First-principles data

According to SevenNet-0 (machine-learned potential), a v_Ge (q = 0) center (site 4 of 5) in ordered Sn0.4Si0.1Ge0.5 (#8) (30-atom cell, chemical potentials of the pure elements) has a formation energy of 0.5 eV.